DFT results

[PBEsol0] CsBiS2 (R3m): computed band gap = 2.42 eV [measured: CsBiS2 (γ): band gap 1.1 eV]
[DD-r²SCANH] β-Al2TiO5 (Cmcm), under biaxial strain of +0.75% in the (100) plane: computed band gap = 5.96 eV
[GGA-PBEsol] L12 PtNi3 (Pm-3m), under biaxial strain of +1.5% in the (001) plane, other dimensions fixed: computed band gap = 0.00 eV
[mBJ] ordered AlAs0.8Sb0.2 (I-4m2): computed band gap = 1.79 eV
[LDA (VWN)] ZrGe2S5Te (Cm): computed band gap = 0.43 eV
[r²SCAN0+SOC] Ba2TlVO6 (I4/m) (remark: doubtful): computed band gap = 3.66 eV
[HSE] RbBeSb (P-6m2), constrained to the KBeSb lattice: computed band gap = 1.40 eV
[r²SCAN] PbSn4S5 (C2/m): computed band gap = 0.00 eV
[HISS] Hg4RhNi (I4/mmm): computed band gap = 0.00 eV
[GW (G₀W₀@r²SCAN)] AgHfNbO5 (C2/c), constrained to the AgHfVO5 lattice: computed band gap = 3.73 eV
[HISS+SOC] Cu3Si2 (C2/m), constrained to the Cu3Ga2 lattice: computed band gap = 0.00 eV
[HSE] beta-PtI2: computed band gap = 2.15 eV
[HSE] LiCuGa2S4 (I-42m): computed band gap = 2.45 eV
[HSE12] CIN (R3m), at 4 GPa: computed band gap = 5.51 eV
[HSE] CdSiBi2 (I-42d), uniaxially strained by -2% along [100]: computed band gap = 0.00 eV
[sX-LDA] zincblende BeS (F-43m): computed band gap = 3.57 eV [measured: band gap 5.5 eV]
[r²SCAN] MgCdZn2S4 (P-42m), under biaxial strain of -2% in the (001) plane: computed band gap = 2.59 eV
[PBEsol+D3(BJ)] α-AgGaO2: computed band gap = 0.71 eV [measured: band gap 2.38 eV (α, delafossite)]
[HSE] BaSr3Sb2O (I4mm): computed band gap = 1.38 eV
[r²SCAN0] Ga3PAs2 (Imm2), constrained to the Al3PAs2 lattice: computed band gap = 2.57 eV
[QSGW] MgZn2WO6 (R3): computed band gap = 5.38 eV
[HSE] ordered Hf0.5Ti0.5Ru (P4/mmm), constrained to the HfRu2In lattice: computed band gap = 0.00 eV
[HSE] Zr2N2Se (P63/mmc), at 4 GPa: computed band gap = 1.14 eV
[optB88-vdW] Ba2HFI2 (P-4m2): computed band gap = 3.88 eV